* CuAu-I ordered InGaAs2 (space group P-4m2, tetragonal), arsenic self-interstitial (As(i)), atomically ordered alloy, global-minimum geometry for each charge state q: hybrid DFT (HSE06) (remark: not checked against measurements) ΔE_f (q = +1, E_F = E_VBM) at a hydrostatic volume change ΔV/V_0 = -1.5% 191 meV, ΔE_f (q = +1, E_F = E_VBM) at a hydrostatic volume change ΔV/V_0 = +1.5% -185 meV, strain-induced shift in formation energy under -2% in-plane biaxial strain on (001), q = +1, E_F = E_VBM 509 meV, strain-induced shift in formation energy under +2% in-plane biaxial strain on (001), q = +1, E_F = E_VBM -452 meV, ΔE_form (-1% strain, uniaxial stress ∥ [100] of tetragonal cell, q = +1, E_F at VBM, most stable orientation) 144 meV, ΔE_form (+1% strain, uniaxial stress ∥ [100] of tetragonal cell, q = +1, E_F at VBM, most stable orientation) -103 meV
* surface reaction CH3NC(CH3)NCH_ads → CH3NC(CH3)NC_ads + H_ads on RhAl(110), Al/Rh termination: optB88-vdW//rev-vdW-DF2 (remark: the same calculation in rev-vdW-DF2 missed its lab check) E_a from the adsorbed reactant 0.97 eV
* single Pt atom on freestanding 1T-PtS2 monolayer with two S vacancies at nearest sites on opposite faces: RPBE on r2SCAN+rVV10 geometries (remark: the same calculation in r2SCAN+rVV10 missed its lab check; the empty opening is metastable) maximum binding energy over all sites, relative to the free atom (positive = bound) 4.44 eV, transition-state energy for penetration relative to the free atom -2.25 eV, energy at the global minimum site vs. adatom on the pristine sheet -1.92 eV, transition-state energy for passing through the sheet, relative to an adatom on the pristine sheet 0.28 eV
* TiAl (space group P4/mmm, tetragonal), Al randomly substituted for Ti, concentration 12% on the titanium sublattice, 5.9 per 100 sites overall: DFT (PBEsol) minimum interatomic distance r_min for Ti-Ti pairs 2.74 Å, minimum interatomic distance r_min for Ti-Al pairs 2.68 Å, minimum interatomic distance r_min for Al-Al pairs 2.71 Å